Simulation summary

- bare Pt(111) surface, one impact of a neutral 4 eV Xe atom, projectile launched 45° from the normal, aimed to miss one top-layer platinum atom by 0.70 Å and another by 1.57 Å, 0 K substrate: r2SCAN molecular dynamics (remark: one trajectory, not a mean) max. Xe depth relative to the highest host atom (positive below, negative above) -1.94 Å, closest-approach distance r_min of the projectile to any platinum atom 2.34 Å, max. recoil KE of any Pt slab atom 0.53 eV